Computed values

Formula, Space group, Case, Functional, Result, experiment
Sn2Ge3, I41, "neutral Sn vacancy, 30-atom cell", optPBE-vdW, average DOS within approximately ±0.4 eV of the Fermi level 0.266 states/eV per atom, -
SnSe2, R-3m, "sheet, 2 layers", DFT-r2SCAN, electron affinity (EA) 5.37 eV, SnSe2 (P-3m1): electron affinity = 5.18 eV (n-type)